DFT results

Q: What does DFT (PBEsol) give for Co(Ni) in Ca₂Rh₃Ni in R3̄m, #166 (1 in every 4 substituted)?
A: The substitution energy E_sub is 0.5 eV.

Q: What does DFT (PBEsol) give for Mn(Fe) (8-fold site) in Fe₆SnSi in P4/mmm, #123 (1 in every 24 substituted)?
A: The substitution energy E_sub is 0.1 eV.

Task: estimate the PBEsol+D3(BJ) result for Sb(Sn) in Au₄Sn₃ in I4̄3d, #220 (1 in every 12 substituted) (remark: doubtful: it includes the strain energy of another functional's geometry).
Answer: substitution energy E_sub 0.5 eV

Q: What does r²SCAN+D3(BJ) give for Sb(P) (site 2 of 2) in HgP₂ in Cm, #8 (1 in every 24 substituted)?
A: The substitution energy E_sub is 0.4 eV.

Task: estimate the vdW-DF result for P(N) (5-fold site) in CsLi₂H₆N₃ in Cmcm, #63 (1 in every 12 substituted) (remark: doubtful: it includes the strain energy of another functional's geometry).
Answer: substitution energy E_sub 0.9 eV

Q: What does DFT (r2SCAN) give for Li substituting for Zn (site 1 of 3) in MgLa2Zn4Si3 in C222 (1 in 12)?
A: The substitution energy E_sub is -0.6 eV.

Task: estimate the hybrid DFT (HSE06) result for As substituting for Si (site 3 of 4) in Ge5Si2 in Cm (1 in 12) (remark: doubtful: it includes the strain energy of another functional's geometry).
Answer: substitution energy E_sub 0.7 eV

Task: estimate the MACE-MPA-0 (machine-learned potential) result for Al substituting for Zn in MgZnS2 in Pmn21 (1 in 16).
Answer: substitution energy E_sub -0.6 eV

Task: estimate the DFT (r2SCAN) result for Pt(Al) in B2 IrAl in Pm3̄m, #221 (1 in every 16 substituted).
Answer: substitution energy E_sub 3.0 eV

Q: What does hybrid DFT (HSE06) give for N substituting for O (site 1 of 7) in ThTa2O7 in C2/m (1 in 28) (remark: doubtful: it includes the strain energy of another functional's geometry)?
A: The substitution energy E_sub is 5.2 eV.

Task: estimate the MACE-MPA-0 (machine-learned potential) result for Pt(Sn) in MnCo₂Sn in Fm3̄m, #225 (1 in every 8 substituted).
Answer: substitution energy E_sub 0.9 eV

Q: What does DFT (r2SCAN) give for S(O) (3-fold site) in SnSiO₄ in Cmmm, #65 (1 in every 16 substituted)?
A: The substitution energy E_sub is 4.3 eV.

Q: What does hybrid DFT (HSE06) give for Ag(Ti) in Ti₂GaC MAX phase (1 in every 16 substituted) (remark: doubtful: it includes the strain energy of another functional's geometry)?
A: The substitution energy E_sub is 4.5 eV.

Q: What does DFT (r2SCAN) give for Sn(Zn) in Ca₅Zn₂Al in Fmmm, #69 (1 in every 8 substituted) (remark: doubtful)?
A: The substitution energy E_sub is -1.1 eV.

Q: What does WC give for Sn(V) in aluminum vanadate (AlVO₄) in C2/m, #12 (1 in every 6 substituted) (remark: doubtful: it includes the strain energy of another functional's geometry)?
A: The substitution energy E_sub is 6.1 eV.

Q: What does DFT (r2SCAN) give for Sr(K) in potassium tritelluride (K₂Te₃) in Pnma, #62 (1 in every 16 substituted)?
A: The substitution energy E_sub is -1.1 eV.

Q: What does r²SCAN+D3(BJ)+SOC give for Bi substituting for Se (site 3 of 4) in Hf5S4Se4Te2 in Cm (1 in 8) (remark: doubtful: it includes the strain energy of another functional's geometry)?
A: The substitution energy E_sub is 2.9 eV.

Task: estimate the DFT (r2SCAN) result for P substituting for B in Ti2TaB6 in P6/mmm (1 in 18).
Answer: substitution energy E_sub 3.4 eV

Task: estimate the DFT (r2SCAN) result for B(Ge) (site 1 of 7) in Sn₅Ge₇ in P3m1, #156 (1 in every 21 substituted) (remark: doubtful).
Answer: substitution energy E_sub 1.7 eV

Q: What does DFT (r2SCAN) give for Pd(Co) in TaCoAl₅ in P4/mmm, #123 (1 in every 4 substituted)?
A: The substitution energy E_sub is -0.3 eV.

Task: estimate the r²SCAN+D3(BJ) result for Ge substituting for Se (site 1 of 4) in TaSe2 in P-6m2 (1 in 24).
Answer: substitution energy E_sub 2.9 eV

Task: estimate the r²SCAN+SOC result for Si(Al) in L21 TiCu₂Al (1 in every 8 substituted).
Answer: substitution energy E_sub 0.6 eV

Task: estimate the DFT (PBEsol) result for Ru(P) in Ag₃PSe₄ in Pmn2₁, #31 (1 in every 4 substituted).
Answer: substitution energy E_sub 1.2 eV

Q: What does r²SCAN+D3(BJ)-ATM give for Ca(K) (9-fold site) in KInBr₃ in P3̄, #147 (1 in every 8 substituted) (remark: doubtful: it includes the strain energy of another functional's geometry)?
A: The substitution energy E_sub is -0.1 eV.

Q: What does r²SCAN+SOC give for Bi(Sn) in PtCuZn₃Sn₂ in P6₃/mmc, #194 (1 in every 12 substituted) (remark: doubtful: it includes the strain energy of another functional's geometry)?
A: The substitution energy E_sub is 0.9 eV.

Q: What does r²SCAN+SOC give for Pt(Ir) in IrCoGe₄ in P4/mmm, #123 (1 in every 4 substituted) (remark: doubtful: it includes the strain energy of another functional's geometry)?
A: The substitution energy E_sub is -0.4 eV.

Task: estimate the DFT (r2SCAN) result for Ga(Zn) in Mg₂ZnSb₂ in P3m1, #156 (1 in every 9 substituted).
Answer: substitution energy E_sub 0.4 eV

Task: estimate the MACE-MPA-0 (machine-learned potential) result for Au(Mg) in MgBi₂O₆ in P4₂/mnm, #136 (1 in every 4 substituted).
Answer: substitution energy E_sub 5.7 eV

Q: What does PET-OMat-S (machine-learned potential) give for Cu(Si) in Mn5Si3-type Zr₅Si₃ in P6₃/mcm, #193 (1 in every 12 substituted)?
A: The substitution energy E_sub is 2.3 eV.

Q: What does DFT (PBEsol) give for Al substituting for Co in La3CoBi in R-3m (1 in 7)?
A: The substitution energy E_sub is 2.7 eV.

Task: estimate the optB86b-vdW result for As(Se) (4-fold site) in CuBiSe₂ in Pnma, #62 (1 in every 16 substituted) (remark: doubtful: it includes the strain energy of another functional's geometry).
Answer: substitution energy E_sub 1.0 eV

Task: estimate the BEEF-vdW result for Bi(Te) (next to 1 Be and 3 Hg) in BeHg₃Te₄ in Amm2, #38 (1 in every 16 substituted) (remark: doubtful: it includes the strain energy of another functional's geometry).
Answer: substitution energy E_sub 1.2 eV